crystal  space group  system  experimental value  functional  remark  computed E_g [eV]
theta-TaN  -  biaxially strained by -1.5% in the (10-10) plane  unstrained TaN (ε, hexagonal, P-62m): band gap 0 eV (a metal, no gap)  PBEsol  -  0.00
hexagonal ScAuO2  P6_3/mmc  biaxially strained by +0.5% in the (0001) plane  -  LDA  -  1.87
BaCaAu2AsP  C2/m  -  -  HLE16  -  0.00
AuCuAg  P3m1  -  -  HSEsol  -  0.00
tetragonal MgZn2WP4  I-42m  -  -  B1WC  doubtful  0.16
monoclinic In2HfBr6  C2/m  -  -  DD-RSH-CAM+SOC  -  4.13
tetragonal Ga2AlAs3  I-4m2  -  -  TASK  -  2.04
cubic HfIrAs  F-43m  at the lattice parameters of TiIrAs  -  r2SCAN  -  0.60
orthorhombic Be3SO2  Cmc2_1  -  -  HSE06  -  6.59
tetragonal AgMn2TlTe4  I-42m  -  -  HISS  -  1.72
rhombohedral BeHg3SeTe3  R3m  -  -  PBE0  -  0.72
rhombohedral LuHI  R-3m  -  -  rev-vdW-DF2  -  0.00
tetragonal NiHfN2  I4_1/amd  -  -  PBEsol+DMFT  not the ground state  1.25
In4GaAsSb4  R3m  -  -  optB86b-vdW  -  0.00
monoclinic La3Tl2Al  C2/m  -  -  HSE03  -  0.00
tetragonal NaMg2InSe4  I-42m  -  -  PBEsol  -  1.94
rhombohedral K3BiF6  R3  -  -  HISS  -  6.91
cubic Cd3In  Pm-3m  -  -  HSE06  -  0.00
tetragonal PtAu4  I4/m  biaxially strained by -0.75% in the (100) plane  -  HSE06  -  0.00
monoclinic VF2Cl2  P2/c  4.5 GPa  -  HSE12  -  2.37
tetragonal LaPdSi  I4_1md  uniaxially strained by +2.25% along [110]  -  r2SCAN+SOC  -  0.00
tetragonal LaTiZnGe2  I-4m2  -  -  SCAN  -  0.00
tetragonal AlB2N2P  I-4m2  -  -  mBJ  -  2.19
orthorhombic NbWIrCu  Pmm2  -  -  HISS  -  0.00